DFT results

formula; symmetry; system; measured; method; result
MgHg2S3; Cm; Imm2 order; -; DFT-HSE06; "strong-absorption edge at α = 10 × 10⁴ cm⁻¹ 3.060 eV; reflectivity at 589 nm 18.86 %; real part of the complex refractive index at 589 nm 2.504; extinction coefficient κ (λ = 589 nm) 0.255; real part of the complex refractive index at 193 nm 2.232; extinction coefficient κ (λ = 193 nm) 0.886"
BaLi4Sb2; R-3m; -; -; HSE03; "strong-absorption edge at α = 10 × 10⁴ cm⁻¹ 1.902 eV; reflectivity at 589 nm 37.07 %; real part of the complex refractive index at 589 nm 3.805; extinction coefficient κ (λ = 589 nm) 1.048; real part of the complex refractive index at 193 nm 0.960; extinction coefficient κ (λ = 193 nm) 1.894"
chalcopyrite AgGaS2; -; -; refractive index 2.4 (chalcopyrite, mid-infrared); WC; "strong-absorption edge at α = 10 × 10⁴ cm⁻¹ 2.454 eV; reflectivity at 589 nm 26.06 %; real part of the complex refractive index at 589 nm 3.058; extinction coefficient κ (λ = 589 nm) 0.276; real part of the complex refractive index at 193 nm 2.370; extinction coefficient κ (λ = 193 nm) 1.930"
Sr2TeI2; P-3m1; -; -; MVS; "strong-absorption edge at α = 10 × 10⁴ cm⁻¹ 4.032 eV; reflectivity at 589 nm 11.96 %; real part of the complex refractive index at 589 nm 2.058; extinction coefficient κ (λ = 589 nm) 0.000; real part of the complex refractive index at 193 nm 2.550; extinction coefficient κ (λ = 193 nm) 1.232"
In3Al3Sb2As4; P3m1; -; -; evGW0@r²SCAN; "strong-absorption edge at α = 10 × 10⁴ cm⁻¹ 2.583 eV; reflectivity at 589 nm 31.26 %; real part of the complex refractive index at 589 nm 3.518; extinction coefficient κ (λ = 589 nm) 0.242; real part of the complex refractive index at 193 nm 1.425; extinction coefficient κ (λ = 193 nm) 2.667"
alpha-Li3N; -; -; refractive index 2.12 (at 589 nm); DFT-r2SCAN; "strong-absorption edge at α = 10 × 10⁴ cm⁻¹ 2.265 eV; reflectivity at 589 nm 23.59 %; real part of the complex refractive index at 589 nm 2.872; extinction coefficient κ (λ = 589 nm) 0.202; real part of the complex refractive index at 193 nm 1.340; extinction coefficient κ (λ = 193 nm) 0.476"
MgC2; P42/mnm; +1.6% biaxial strain in the (001) plane; -; MGGAC; "strong-absorption edge at α = 10 × 10⁴ cm⁻¹ 5.277 eV; reflectivity at 589 nm 11.87 %; real part of the complex refractive index at 589 nm 2.051; extinction coefficient κ (λ = 589 nm) 0.000; real part of the complex refractive index at 193 nm 2.675; extinction coefficient κ (λ = 193 nm) 0.838"
Zr2PtS6; P-31m; -1% biaxial strain in the (0001) plane; -; HSE06+D3; "strong-absorption edge at α = 10 × 10⁴ cm⁻¹ 2.284 eV; reflectivity at 589 nm 32.77 %; real part of the complex refractive index at 589 nm 3.677; extinction coefficient κ (λ = 589 nm) 0.048; real part of the complex refractive index at 193 nm 2.083; extinction coefficient κ (λ = 193 nm) 1.738"
Cd2As2O7; P-1, No. 2; -; -; r²SCAN-L; "strong-absorption edge at α = 10 × 10⁴ cm⁻¹ 3.909 eV; reflectivity at 589 nm 11.36 %; real part of the complex refractive index at 589 nm 2.017; extinction coefficient κ (λ = 589 nm) 0.001; real part of the complex refractive index at 193 nm 1.902; extinction coefficient κ (λ = 193 nm) 0.663"
YAlO2S; P4mm, No. 99; -3.6% (001) biaxial strain, out-of-plane dimension fixed; -; DFT-HSE06; "strong-absorption edge at α = 10 × 10⁴ cm⁻¹ 5.569 eV; reflectivity at 589 nm 12.33 %; real part of the complex refractive index at 589 nm 2.082; extinction coefficient κ (λ = 589 nm) 0.000; real part of the complex refractive index at 193 nm 2.728; extinction coefficient κ (λ = 193 nm) 0.427"
2H-WSe2; -; shear strain of +3.38% between the [1-100] and [11-20] directions; unstrained WSe2 (P63/mmc): refractive index 4.5 (at 589 nm, only one index listed); r²SCAN+rVV10; "strong-absorption edge at α = 10 × 10⁴ cm⁻¹ 1.784 eV; reflectivity at 589 nm 38.70 %; real part of the complex refractive index at 589 nm 4.240; real part of the complex refractive index at 193 nm 1.842; extinction coefficient κ (λ = 193 nm) 2.409"
TiSHCl; R3m, No. 160; -; -; r²SCAN+D3(BJ); "strong-absorption edge at α = 10 × 10⁴ cm⁻¹ 1.702 eV; reflectivity at 589 nm 27.03 %; real part of the complex refractive index at 589 nm 3.086; extinction coefficient κ (λ = 589 nm) 0.469; real part of the complex refractive index at 193 nm 1.557; extinction coefficient κ (λ = 193 nm) 1.540"
NaBe2Zn2P3; R3m, No. 160; ordered, space group R3m, 67% unlike pairs; -; HLE16; "strong-absorption edge at α = 10 × 10⁴ cm⁻¹ 2.470 eV; reflectivity at 589 nm 28.40 %; real part of the complex refractive index at 589 nm 3.281; extinction coefficient κ (λ = 589 nm) 0.035; real part of the complex refractive index at 193 nm 1.539; extinction coefficient κ (λ = 193 nm) 2.680"
cubic PbZrO3; Pm-3m; -; PbZrO3 (Pbam): refractive index 2.2 (at 589 nm, greatest principal value); r²SCAN+rVV10; "strong-absorption edge at α = 10 × 10⁴ cm⁻¹ 3.539 eV; reflectivity at 589 nm 19.97 %; real part of the complex refractive index at 589 nm 2.616; extinction coefficient κ (λ = 589 nm) 0.000; real part of the complex refractive index at 193 nm 2.513; extinction coefficient κ (λ = 193 nm) 2.002"
BaSrNH; P63mc, No. 186; cell parameters taken from BaCaNH; -; DFT-r2SCAN; "strong-absorption edge at α = 10 × 10⁴ cm⁻¹ 2.301 eV; reflectivity at 589 nm 25.55 %; real part of the complex refractive index at 589 nm 3.018; extinction coefficient κ (λ = 589 nm) 0.267; real part of the complex refractive index at 193 nm 1.531; extinction coefficient κ (λ = 193 nm) 1.178"
Lu2MoWN6; R3; -; -; DD-r²SCANH; "strong-absorption edge at α = 10 × 10⁴ cm⁻¹ 2.371 eV; reflectivity at 589 nm 35.91 %; real part of the complex refractive index at 589 nm 3.991; extinction coefficient κ (λ = 589 nm) 0.005; real part of the complex refractive index at 193 nm 2.241; extinction coefficient κ (λ = 193 nm) 1.493"
CsBrF6; R-3m, No. 166; -; -; DFT-PBEsol; "strong-absorption edge at α = 10 × 10⁴ cm⁻¹ 3.865 eV; reflectivity at 589 nm 9.043 %; real part of the complex refractive index at 589 nm 1.860; extinction coefficient κ (λ = 589 nm) 0.000; real part of the complex refractive index at 193 nm 2.071; extinction coefficient κ (λ = 193 nm) 0.010"
In2AlPAs2; Pm; -; -; DFT-HSE06; "strong-absorption edge at α = 10 × 10⁴ cm⁻¹ 2.589 eV; reflectivity at 589 nm 30.48 %; real part of the complex refractive index at 589 nm 3.448; extinction coefficient κ (λ = 589 nm) 0.233; real part of the complex refractive index at 193 nm 1.589; extinction coefficient κ (λ = 193 nm) 2.715"
MgGa2SnN4; Pmm2, No. 25; -; -; DFT-PBEsol; "strong-absorption edge at α = 10 × 10⁴ cm⁻¹ 2.614 eV; reflectivity at 589 nm 21.57 %; real part of the complex refractive index at 589 nm 2.687; extinction coefficient κ (λ = 589 nm) 0.333; real part of the complex refractive index at 193 nm 2.359; extinction coefficient κ (λ = 193 nm) 1.532"
Rb3CoH6; Fm-3m, No. 225; (111) biaxial strain, ε = -1.2%; -; DFT-r2SCAN; "strong-absorption edge at α = 10 × 10⁴ cm⁻¹ 4.421 eV; reflectivity at 589 nm 10.22 %; real part of the complex refractive index at 589 nm 1.940; extinction coefficient κ (λ = 589 nm) 0.000; real part of the complex refractive index at 193 nm 1.371; extinction coefficient κ (λ = 193 nm) 0.789"
AgAlGeS4; I-4, No. 82; uniaxial strain ∥ [001]: -1%; -; DFT-HSE06; "strong-absorption edge at α = 10 × 10⁴ cm⁻¹ 3.596 eV; reflectivity at 589 nm 18.94 %; real part of the complex refractive index at 589 nm 2.541; extinction coefficient κ (λ = 589 nm) 0.000; real part of the complex refractive index at 193 nm 2.844; extinction coefficient κ (λ = 193 nm) 1.887"
K4NaLiB2P4; Cm, No. 8; -; -; DFT-PBEsol; "strong-absorption edge at α = 10 × 10⁴ cm⁻¹ 2.297 eV; reflectivity at 589 nm 27.84 %; real part of the complex refractive index at 589 nm 3.229; extinction coefficient κ (λ = 589 nm) 0.121; real part of the complex refractive index at 193 nm 1.613; extinction coefficient κ (λ = 193 nm) 1.599"
CaCu2GeSe4; I-4; -; -; N12-SX; "strong-absorption edge at α = 10 × 10⁴ cm⁻¹ 1.952 eV; reflectivity at 589 nm 33.54 %; real part of the complex refractive index at 589 nm 3.588; extinction coefficient κ (λ = 589 nm) 0.737; real part of the complex refractive index at 193 nm 2.246; extinction coefficient κ (λ = 193 nm) 1.316"
Sr2ZrTiO6; P4/mmm, No. 123; cell parameters taken from Ba2ZrTiO6; -; GW (G₀W₀@r²SCAN); "strong-absorption edge at α = 10 × 10⁴ cm⁻¹ 4.642 eV; reflectivity at 589 nm 12.77 %; real part of the complex refractive index at 589 nm 2.112; extinction coefficient κ (λ = 589 nm) 0.000; real part of the complex refractive index at 193 nm 2.029; extinction coefficient κ (λ = 193 nm) 0.656"